Computed values

- hexagonal BaPdTe (No. 194): DFT (PBE) mean atomic volume 29.8 Å^3/atom
- tetragonal Cs2PbPdCl6 (No. 139), NSP calculation: r2SCAN+rVV10 formation energy per atom -1.58 eV per atom
- tetragonal BaBeI4 (No. 125): hybrid DFT (HSE06) calculated VBM–CBM gap 4.22 eV
- monoclinic LiInW2O8 (No. 15): r2SCANh calculated VBM–CBM gap 4.67 eV
- Mn2MoCl7 (C2): r2SCAN+rVV10 crystallographic density Dx 3.37 g/cm³, energy relative to competing phases 37 meV atom⁻¹, cohesion energy 3.68 eV per atom
- La4BrCl5 (Cm): HSEsol calculated VBM–CBM gap 0.76 eV
- Cs2SrF4 (I4/mmm): r2SCAN0 formation energy per atom -3.48 eV per atom
- Mg4P2Po (Fd-3m): r2SCANh mean atomic volume 25.3 Å^3/atom
- La2GeI2 (R-3m): hybrid DFT (HSE06) calculated VBM–CBM gap 0.70 eV
- rhombohedral As (No. 166): DFT (r2SCAN) magnetization M 0.00 Bohr magnetons per atom
- tetragonal ordered Cs0.5Rb0.5Au (No. 122): DFT (PBE) magnetization M 0.00 Bohr magnetons per atom
- Ca2Sn (Pnma): hybrid DFT (HSE06) calculated VBM–CBM gap 0.39 eV; vs lab value: band gap 0.9 eV (PbCl2 type)
- orthorhombic LaAsTe (No. 62): r2SCAN+rVV10 crystallographic density Dx 6.64 g/cm³, energy relative to competing phases -58 meV atom⁻¹, cohesion energy 4.79 eV per atom
- LiMnPO4 (Cmcm), element: Mn: PBEsol+U+V average Hubbard interaction ⟨U⟩ by the linear-response (LR) method 6.62 eV, metal–ligand Hubbard ⟨V⟩ (LR) 0.96 eV, PBEsol+U+V d-orbital weight at the VBM 21 %
- hexagonal PaIr3B2 (No. 191): DFT (r2SCAN) (remark: the magnetic order is undecided) maximum on-site magnetic moment 0.78 Bohr magnetons, spontaneous magnetization 0.13 T, Fermi-level spin polarization magnitude 12 %, energy advantage of parallel spin alignment over the best alternative arrangement -3 meV per magnetic atom
- ScPtAs (F-43m), no spin: DFT (r2SCAN) elastic shear modulus 51 GPa, Young's modulus (Y) 134 GPa